First-principles data

## molybdenum (100) surface, bare before adsorption, with 1.3 × 10¹⁴ N atoms/cm² adsorbed, reaction N(g) → N(surface), 0.79 nm² cell
rev-vdW-DF2//r²SCAN+rVV10 results
remark: r2SCAN+rVV10 missed its lab check; r2SCAN+rVV10's magnetism here may be an artefact
integral reaction energy at this coverage, averaged from zero coverage: -7.57 eV

## amorphous In-Ga-Zn oxide (In:Ga:Zn = 1:2:1), O atom (bonded to 1 In and 2 Ga; 3.19 Å from the defect) at an O vacancy holding two H (charge +2; as one H on metal and a hydroxyl; the missing O was bonded to 1 In, 2 Ga and 1 Zn; nearest metals Zn at 1.8 Å, In at 2.0 Å, Ga at 2.4 Å, Ga at 2.8 Å and Ga at 3.2 Å)
LAK on r²SCAN geometries results
remark: such values missed their lab check; a learned potential made the glass; includes a lasting rearrangement of the glass
C_Q (e²qQ/h) of ¹⁷O: 5.00 MHz

## perovskite-type KNbO₃, (001) film at -1% biaxial strain, space group P4mm, pseudocubic axes a ≤ b
LDA results
remark: not checked against measurements; functionals give different space groups
lattice parameter along the a axis: 3.924 Å
unit-cell edge length b: 3.924 Å
lattice parameter c: 4.014 Å
volume per f.u.: 61.82 Å^3
average cation–anion–cation bond angle between linked octahedra: 174.3 °

## calcium fluoride in Fm3̄m, No. 225, vacancy–Cl complex (V(F)–Cl(F)), in the lowest form on its migration path
r²SCAN results
remark: not checked against measurements
relaxation volume for q = +1, E_F at the VBM: 15.7 Å^3
ΔV_rel (q = +1, E_F = E_C): 26.4 Å^3

## (101) surface of α-cristobalite SiO₂ bearing 2.4 trimethylsiloxy and 2.4 OH groups per square nanometer, Br atom (bonded to Hf; accepting an H bond from O; one of 4 alike) of intact adsorbed HfBr4, coverage 0.61 per nm²
HSE06 ΔSCF on r²SCAN+rVV10 geometries results
remark: not checked against measurements; one of several forms of this termination
Br 3d5/2 binding energy shift relative to Br bonded to Hf in gas-phase HfBr₄: -1.88 eV

## SiH₃(NiPr₂)/fluorinated m-HfO₂(1̄11) (18.3 F nm⁻²), coverage 0.76 per nm², intact
r²SCAN+rVV10 results
remark: the surface is metastable, as it has a lower form; a bond of the surface opens
shortest H-Hf bond length between adsorbate and surface: 2.15 Å
largest Δr(Si–H) upon adsorption: 0.063 Å
largest Δr(Si–N) upon adsorption: -0.030 Å
largest Δr(C–N) upon adsorption: 0.011 Å

## interstitial O atom at the asymmetrical (3 4̄ 0)/(2 1̄1 10) boundary of a Σ75 (52.2°) bicrystal of CsCl-type NiAl, site ranked 100 of 141 from the most stable by a learned potential, 0.81 solute atoms per nm²
RPBE results
remark: not checked against measurements; may depend on the cell's size
impurity segregation energy measured from its most stable position in bulk NiAl (negative if trapped): -0.20 eV

## the gas-phase dissociative ionization e⁻ + VO(OMe) → V(OMe) + O⁺ + 2 e⁻
r²SCAN-D4//ωB97X-D3(BJ) results
remark: not checked against measurements
thermochemical threshold at 0 K: 20.12 eV

## clean Si(001)-2x1, reaction GeH3SiH3(g) → GeH3* + SiH3* (dissociative adsorption; the two halves go to opposite ends of two neighbouring dimers) at whichever two nearby dimer atoms give the lowest path (bare Si and bare Si), 2.36 nm² cell
RPBE//r²SCAN+rVV10 results
remark: not checked against measurements; other bonds change too
energy of reaction, from isolated reactants to product: -2.43 eV

## hydroxylated α-Al₂O₃(0001) (15.3 bridging OH/nm²), Cl atom (in Cl4Mo; bonded to Mo; one of 4 alike) of the adsorbed product of the step O-H* + MoCl5 → O-MoCl4* + HCl, coverage 0.73 per nm²
r²SCAN on r²SCAN+rVV10 geometries results
remark: the product may have lower forms
Bader atomic charge q(Cl) in the electronic ground state: -0.52 e
final-state Bader charge of Cl, including the core-hole charge: 0.09 e
ΔN_Bader of the adsorbate (core-hole state minus ground state, overestimates charge transfer): 0.18
spread of the Cl 2p3/2 initial-state shifts across like atoms (highest minus lowest): 0.16 eV

## interstitial O₂ in an amorphous In–Ga–Zn oxide with atomic ratio In:Ga:Zn = 1:1:4, at a site beside a void where it rests at charge 0 as a triplet O2 molecule, with O bonded to Zn at 2.41 Å, and O bonded to Zn at 2.22 Å
HISS results
remark: a learned potential made the glass; not checked against measurements, and a related check on crystals missed; one site in one model
(0/−2) thermodynamic transition level below the conduction band edge: 0.90 eV
(0/−1) thermodynamic transition level below the conduction band edge: 1.50 eV
(−1/−2) thermodynamic transition level below the conduction band edge: 0.29 eV

## zinc-blende indium antimonide, Hf-on-In substitution
HSE results
remark: this method missed its lab check
most positive thermodynamically stable charge state: 1 e
lowest stable net charge: 0.00 e

## W on Nb(100) in pseudomorphic registry
GGA-PBEsol results
remark: the same calculation in r2SCAN+rVV10 missed its lab check on wetting
layer 1 addition energy per atom, relative to the equilibrium bulk metal (negative: wets): 0.88 eV
ΔE per atom for adding monolayer 2 from unstrained bulk metal: 0.09 eV
ΔE per atom for adding monolayer 3 from unstrained bulk metal: 0.19 eV
change in surface energy on adding the first monolayer, relative to the bulk metal: 1.32 J m⁻²
per-atom atomization energy of the first adsorbed monolayer, to free atoms and the bare substrate: 8.26 eV
energy change per atom on swapping the first monolayer with the substrate's outermost layer: -0.87 eV

## beta-silicon nitride, vacancy–P complex (V(N)–P(Si)), charge +1, spin 1/2, on the N site with 3 Si at a mean 1.74 Å, about C1 symmetry, nucleus: N with 1 P at 1.68 Å and 2 Si at 1.76 to 1.77 Å, 1.68 Å from the atom with the most spin
PBEsol on HSE06 geometries results
remark: this charge is never the stable one
¹⁴N isotropic hyperfine coupling constant: 10.1 MHz
¹⁴N anisotropic hyperfine constant b (A∥ = a + 2b): 4.21 MHz
¹⁴N nuclear quadrupole coupling constant: -2.58 MHz
Voronoi spin population of the atom: 0.077 electrons

## vitreous Hf₂Si₂O₅N₂, reaction Hf-N + NH3 → Hf-NH2 + H-N of one molecule with one Hf-N bond, at one 2 Å bond picked as typical, with the attacked Hf bonded to 5 O and 1 N, and the leaving N to 2 Si and 1 Hf at angles of 100° and 139° to the bond
r²SCAN on r²SCAN+rVV10 geometries results
remark: not checked against measurements; a learned potential made the glass; other bonds change too; the search is unsure in glasses with a metal
energy of the pre-reaction complex relative to the gas-phase molecule and the bare glass: 0.61 eV

## aluminum nitride in P6₃mc, No. 186, N PKA, wurtzite structure, bonded to 4 Al, 192-atom cell at 0 K, kicked about 3° off [0001], 69° from pointing at a bonded neighbour, on a line that passes 0.2 Å from the Al atom 3.1 Å ahead, one trajectory after a recoil of 74 eV
r²SCAN molecular dynamics results
kinetic energy of the primary knock-on atom at 292.02 fs: 0.09 eV
kinetic energy of the primary knock-on atom at 438.84 fs: 0.07 eV
kinetic energy of the primary knock-on atom at 657.18 fs: 0.11 eV

## gas-phase reaction GeCl3(NEtMe) → GeHCl3 + MeN=CHMe
transition-state theory on CCSD(T)//PBE0-D3(BJ) results
remark: not checked against measurements
log10[k∞(200 °C)/s⁻¹]: -18.3
log10[k∞(300 °C)/s⁻¹]: -12.8
log10[k∞(400 °C)/s⁻¹]: -8.9

## the reaction Ru(cyclo[CH2CHCHCHCHCH])(C6H6)* → Ru(C6H6)* + cyclo[CH2CHCHCHCHCH]* on Ru(0001)
harmonic transition-state theory on optB88-vdW//rev-vdW-DF2 results
remark: the same calculation in rev-vdW-DF2 missed its lab check on barriers; the barrier may be far too high, as the path may not begin at the reactant's lowest pose
log10 k_fwd (s⁻¹) at 200 °C: 6.3
log10 k_fwd (s⁻¹) at 300 °C: 7.7
log10 k_fwd (s⁻¹) at 400 °C: 8.7
log10 of the backward rate constant in site⁻¹ s⁻¹ at 300 °C and unit coverages: 1.2

## amorphous In-Ga-Zn-O (In:Ga:Zn = 1:3:2), O atom (bonded to 1 In, 1 Ga and 1 Zn; 3.20 Å from the defect) at interstitial H (charge -1; as a hydroxyl; nearest metals Ga at 2.4 Å, Ga at 2.4 Å, In at 2.6 Å, In at 2.6 Å and Ga at 3.0 Å)
LAK on r²SCAN geometries results
remark: such values missed their lab check; a learned potential made the glass; it may ionize in a larger cell; metals trap two of the electrons, and in HSE06 such forms are almost never as stable as charge +1
C_Q (e²qQ/h) of ¹⁷O: 4.66 MHz

## bare W(110) slab, MoCl5 adsorbed on a full inhibitor layer of hexanethiol (bound by HexSH → C6H13S* + ½ H2; 6.1 per nm²), less one molecule per cell,, 1.48 nm² cell
transition-state theory on rev-vdW-DF2//r²SCAN+rVV10 results
remark: not checked against measurements; each molecule is taken to wait as the bound ion; it binds more strongly between the inhibitors; the adsorbed precursor is ionized, so this holds only at about one per cell; the reference layer relaxed to a lower form; with estimated vibrations
Arrhenius E_des for intact molecular desorption at 400 °C: 1.37 eV
log10 of the molecular desorption rate constant in s⁻¹ at 250 °C: 3.6
log10 of the molecular desorption rate constant in s⁻¹ at 400 °C: 6.6
log10 of the molecular desorption rate constant in s⁻¹ at 550 °C: 8.5

## SnEt4 adsorbed on bare Cu(111), coverage 0.67 per nm², intact
vdW-DF2 results
remark: the same calculation in r2SCAN+rVV10 missed its lab check
E_ads (negative for stable adsorption): -0.65 eV

## Si0.5Ge0.5(100), with OH on each dimer's Si and H on its Ge, on alternate sides of the row, after replacing 0.8 OH per nm² by Cl, 1.23 nm² cell
r²SCAN+rVV10 results
remark: from a provisional projection; one random arrangement of the alloy
mean ICOHP of the intact back bonds to Ge, Si before the modification (surface Ge bonded to 1 Cl of the added atoms): -5.14 eV
mean ICOHP of the intact back bonds to Ge, Si after the modification (surface Ge bonded to 1 Cl of the added atoms): -5.16 eV

## 4H-SiC in P63mc, Zr migration by the interstitial mechanism, path: the lowest for long-range travel within one plane, charge 0
r²SCAN results
remark: a change of spin could lower the barrier; the supercell may bias an open shell's anisotropy; not checked against measurements
activation energy for migration under hydrostatic strain, volume change -1.5%: 1.967 eV
activation energy for migration under hydrostatic strain, volume change +1.5%: 1.951 eV
migration energy at -2% biaxial strain in the (001) plane: 2.087 eV
migration energy at +2% biaxial strain in the (001) plane: 1.764 eV
migration energy at -1% strain under uniaxial stress along [100], most favorable orientation: 1.998 eV
migration energy at +1% strain under uniaxial stress along [100], most favorable orientation: 1.905 eV

## Ge(100)-(2×1), with one OH and one H on each dimer, and every OH on the same side of the row, band of the symmetric C-H stretch of CH3 bonded to N (mixed with the C-H stretch of CH2 bonded to C and N; 3 modes per cell) at the reacting site after the step O-H* + Hf(NEtMe)4 → O-Hf(NEtMe)3* + HNEtMe, 1.3 nm² cell
GGA-PBEsol results
remark: not checked against measurements; the product may have lower forms
IR band intensity per simulation cell (electric field along the surface normal): 120 km/mol

## alpha-molybdenum disilicide in I4/mmm, No. 139, Re-on-Mo substitution
RPBE results
remark: not checked against measurements
relaxation volume ΔV_rel: -1.5 Å^3
biaxial strain coefficient of the formation energy, (001) plane, tensile strain positive: -3 meV/%
strain derivative of the defect formation energy under uniaxial tension along [100]: -1 meV/%

## rhombohedral antimony telluride, S-on-Te substitution, on the 6c site with 3 Sb neighbours at a mean 3.00 Å, with the pure elements as reservoirs
r²SCAN+rVV10 with HSE06 band edges results
remark: an unsure finite-size correction; not checked against measurements
defect formation enthalpy with the Fermi energy at midgap: 0.05 eV
equilibrium charge state for a mid-gap Fermi level: 0.00 e

## isolated neutral Rb–Tl atom pair, lowest electronic state found, classical scattering by the repulsive part of the potential, by centre-of-mass energy
scalar-relativistic Hartree-Fock results
remark: not checked against measurements
MTCS at 100 eV: 5.66 Å²
MTCS at 300 eV: 3.53 Å²
MTCS at 1000 eV: 2.00 Å²
MTCS at 3000 eV: 1.09 Å²

## surface decomposition of CH₂CH* to C₂H₂* + H* on the Al termination of θ-CuAl₂(001)
harmonic transition-state theory on rev-vdW-DF2 results
remark: this method missed its lab check on barriers
log10 k_fwd (s⁻¹) at 200 °C: 1.7
log10 k_fwd (s⁻¹) at 300 °C: 3.7
log10 k_fwd (s⁻¹) at 400 °C: 5.2
log10 of the backward rate constant in site⁻¹ s⁻¹ at 300 °C and unit coverages: 9.5

## amorphous-phase InGaZnO₄, O atom (neighbours Ga at 1.84 Å (which has 4 O), In at 2.10 Å (6 O), In at 2.20 Å (5 O)), defect-free, quenched sample 5, 1 eV broadening, energy scale calibrated to ZnO's measured peak
LAK with a full core hole on r²SCAN geometries results
remark: such values missed their lab check; a learned potential made the glass
onset energy of the oxygen K-edge NEXAFS spectrum at the 0.25 Mb level: 531.93 eV
center of gravity of the O K-edge absorption from 528 to 548 eV: 538.40 eV
X-ray absorption peak energy E_p (O K edge, 1st of 4 peaks): 533.7 eV
E_peak (O K-edge XAS, 2nd of 4 peaks): 535.8 eV
photon energy at the 3rd of 4 O K-edge absorption maxima: 537.9 eV
photon energy of the 4th of 4 absorption maxima at the oxygen K edge: 543.3 eV

## monoclinic ZrO2 in P21/c, interstitial K
DD-RSH-CAM results
remark: a lower state may be missing; the carriers may be the host's own; this method missed its lab check on levels
emission linewidth at 300 K for hole capture by the 0 charge state: 0.59 eV

## gaseous As(SiH3), name: (silyl)arsenic
ωB97M-V//ωB97X-D3(BJ) results
As 4p character of the excess-electron orbital in the relaxed anion: 89 %
H 1s character of the excess-electron orbital in the relaxed anion: 6 %
RMS radius of the excess-electron orbital in the relaxed anion: 1.8 Å

## rutile cell of 8 TiO₂ formula units in which zirconium replaces 1 of the titanium atoms, (101) film clamped to the lattice of RuO2, space group P1
LDA results
remark: not checked against measurements; for one orientation of the dopants
energy of the strained cell relative to the stress-free cell: 37.6 meV per formula unit
average in-plane normal stress (positive in tension): -8.4 GPa
in-plane misfit strain from the basal lattice constant (tensile positive): -3.46 %
in-plane strain imposed via lattice parameter c (positive = tensile): 3.96 %